We ran HSE06 on Bi incorporated on the Si sublattice in sinoite (disilicon dinitride oxide) (charge 0, spin 1/2, about C1 symmetry, nucleus: Bi with 1 O at 2.10 Å and 3 N at 2.10 to 2.12 Å, part of the defect, 2.1 Å from the atom with the most spin) (remark: the isotropic part lacks core polarization) and found that its ²⁰⁹Bi hyperfine coupling, principal component smallest in absolute value is 19499 MHz, its bismuth-209 hyperfine principal value, middle by magnitude is 19654 MHz and its bismuth-209 hyperfine principal value, largest by magnitude is 19812 MHz.